Computed values

rev-vdW-DF2//r2SCAN+rVV10 gives the etch step (*Ge)(*GeH)(*Si)Si(OH) + HF(g) + H2O(g) → (*Ge)(*GeH)SiF(OH) + *SiH + H2O(g) (HF breaking the Si-Si back bond, with H2O as the proton's relay) on Si$_{0.5}$Ge$_{0.5}$(100) fully covered by OH–Si–Ge–H dimers, with the adsorbates on alternating sides of the row (initial d(Si–O) = 1.66 Å, d(Si–Si) = 2.36 Å, d(Si–Ge) = 2.40 and 2.47 Å at the reacting Si, 2.36 Å bond cleaved, 1.22 nm² supercell) (remark: not checked against measurements; one random arrangement of the alloy) a total binding energy of the two coadsorbed reactants relative to the free molecules and surface (negative if bound) of -1.25 eV.
rev-vdW-DF2//r2SCAN+rVV10 predicts that C$_{2}$H$_{6}$ adsorbate on a bare silicon (100) substrate, p(2×2) buckled-dimer surface (non-dissociative adsorption, θ = 0.85 nm⁻²) (remark: the same calculation in r2SCAN+rVV10 missed its lab check) has an adsorption energy, negative when adsorption is favourable of -0.28 eV.
r2SCAN+rVV10 gives the reaction O-H* + SiH2I2 → O-SiH2I* + HI (first ligand exchange) on amorphous SiO$_{2}$ with 4.1 OH groups per square nanometer (periodic surface cell, 1.45 nm²) (remark: not checked against measurements; one patch of a glass that a learned potential made) an adsorption energy before reaction (negative if bound) of -0.70 eV, an overall reaction energy, from separated reactants to separated products of -0.38 eV, a reaction energy for the lowest-energy site found, between separated reactants and separated products of -0.60 eV, a product-complex energy relative to the separated reactants (products adsorbed, not yet desorbed) of -0.64 eV and an E$_{des}$ (product) of 0.25 eV.
HSE06 on r2SCAN+rVV10 geometries gives the antipolar Pbca phase of ZrO$_{2}$ with Yb substituted on 12.5% of the cation sites and 3.12% of the O sites vacant for charge compensation (zero stress, one Zr$_{28}$Yb$_{4}$O$_{62}$ special quasirandom structure (SQS)) (remark: not checked against measurements; 4f levels left out) a highest occupied level relative to that of the polar Pca2_1 phase, aligned at the anions of -0.10 eV and a conduction-band offset relative to the polar Pca21 phase (anion-aligned) of 0.03 eV.
r2SCAN+rVV10 gives the 8-formula-unit SrZrO$_{3}$ perovskite supercell with 4 Ba substituted for Sr (one quasi-random cell, stress-free, space group Pmm2) (remark: not checked against measurements) an O contribution to the valence band maximum of 0.97, a Zr contribution to the conduction band minimum of 0.86 and an O contribution to the conduction band minimum of 0.06.
a mean-field microkinetic model on RPBE//rev-vdW-DF2 (worse than guessing on published processes) predicts that thermal ALD of RhSi on Si-terminated MnP-type RhSi(011) (axes b < a < c) from [RhCl(CO)2]2, then Si3H8 (doses: 10 Pa for 2 s then 100 Pa for 10 s, with 5 s purges) (remark: this model missed its lab check; growth from the precursor alone may be false; the model has no sink for the precursor's carbon, so any that stays limits growth; some by-products' volatility is assumed; saturation is unsure, as dense layers rebuild the surface; self-limited growth, off the film's composition; the amount may depend on the film's assumed reach) has a net growth per cycle (GPC) of Rh at 300 °C of 0.66 atoms/nm² and a net growth per cycle (GPC) of Si at 300 °C of 0.37 atoms/nm².
LAK with a full core hole on r2SCAN geometries predicts that an O atom (neighbours Ga at 1.94 Å (which has 5 O), In at 2.08 Å (6 O), Zn at 2.12 Å (5 O), In at 2.39 Å (6 O); 2.18 Å from the defect) at an O vacancy (charge +2; the missing O was bonded to 1 In and 3 Zn; nearest metals Zn at 2.0 Å, Zn at 2.1 Å, In at 2.3 Å, Zn at 2.6 Å and In at 3.2 Å) in InGaZnO$_{4}$ in the amorphous phase (remark: such values missed their lab check; a learned potential made the glass) has an O K-edge absorption onset shift relative to the same atom without the defect of 0.11 eV and an E$_{centroid}$(with defect) − E$_{centroid}$(without defect) for the same atom's O K-edge absorption of 0.14 eV.
r2SCAN on r2SCAN+rVV10 geometries predicts that the reaction Si-N + HF → Si-F + H-N of one molecule with one Si-N bond in amorphous SiBCN with 8% H (modelled as Si28B24N54C8H10) (at one 1.83 Å bond picked for a low product, with the attacked Si bonded to 3 N and 1 C, and the leaving N to 1 B and 2 Si at angles of 97° and 127° to the bond) (remark: not checked against measurements; the glass is a bond-switching model; this glass's gap and easiest reactions may be those of defects) has a pre-reactive complex energy relative to the separated reactants (free molecule and empty glass) of -0.21 eV.
LAK ΔSCF on r2SCAN geometries gives an In atom (with a share of the trapped electrons; neighbours O at 2.13, 2.17 and 2.24 Å; nearest metal Zn at 2.61 Å; 1.51 Å from the defect) at an O vacancy (charge 0; the missing O was bonded to 1 In, 1 Ga and 2 Zn; nearest metals In at 1.5 Å, Zn at 2.2 Å, Zn at 2.3 Å, Ga at 2.7 Å and Zn at 3.5 Å) in amorphous In-Ga-Zn-O (In:Ga:Zn = 1:1:2) (remark: not checked against measurements; a learned potential made the glass) an E$_{B}$(In 3d) − ⟨E$_{B}$(In 3d, defect-free film)⟩ of -0.17 eV.
r2SCAN + Landauer transport gives copper at the symmetric [001] tilt boundary Σ13 (510) of bcc molybdenum (interstitial, 1.32 solute atoms/nm²) (remark: this method missed its lab check on pure metals' clean boundaries; may not be converged) a solute-induced increase in specific grain boundary resistance of 0.019 fΩ m², a resistance-area product of 0.608 fΩ m², a R̄ of 42.8 % and a Landauer G/A of 0.7053 ×10¹⁵ S/m².
RPBE//rev-vdW-DF2 gives the reaction iPr-amd* → CH3CH(CH2)NC(CH3)NCH(CH3)CH3* + H* on Al-terminated θ-CuAl2(001) (iPr-amd: N,N'-diisopropylacetamidinate) (remark: not checked against measurements) a reaction energy with each species adsorbed separately of 0.27 eV.
r2SCAN+rVV10 gives the 6-cation-layer rutile (P42/mnm) TiO$_{2}$(101) slab in vacuum (2×1 cell, with 2 × (O replaced by 2 F) on each face per 50 Å² cell) (remark: not checked against measurements) an average cation–F bond length for surface F coordinated to 1 cation of 1.76 Å, a mean QTAIM charge of surface fluorine bonded to 1 cation of -0.61 e, a mean d(M–F_2c) at the surface of 1.99 Å, an average Bader charge of surface F_2c of -0.73 e, a mean d(M–O_2c) at the surface of 1.81 Å and an average Bader charge of surface O_2c of -1.04 e.